First-principles data

r2SCAN run on amorphous InGaZnO4 (cooled at 270 K/ps), Zn atom (bonded to 5 O; 3.73 Å from the defect) at an O vacancy (charge 0; the missing O was bonded to 1 In and 2 Ga; nearest metals Ga at 1.7 Å, In at 2.0 Å, Ga at 2.1 Å, Ga at 3.0 Å and Zn at 3.3 Å) (remark: not checked against measurements; a learned potential made the glass; with the core hole its sign may differ) finished: initial-state contribution to the Zn 1s binding energy shift from the average over Zn atoms in the defect-free film = -0.27 eV, initial-state Zn 1s core-level shift (CLS) from the same atom's binding energy in the pristine structure = -0.22 eV